LiAgPuBr6 (P-31c) was studied in r²SCAN+rVV10, where its m_h (∥ ab) equals 3.4 m₀ and its hole effective mass along the c axis equals 3.7 m₀.
the Cu-Ga compound CuGa5 (Cmmm, orthorhombic) was studied in r²SCAN, where its DOS(E_F) equals 0.36 per eV per atom.